Calculated properties

1. CaNb2O4 (Pbcm, no. 57): harmonic phonons in HSE06 (as a correction to r2SCAN's) root-mean-square displacement of O along one axis at 298 K by HSE06 0.064 Å, mean frequency of O's phonons by HSE06 477 cm⁻¹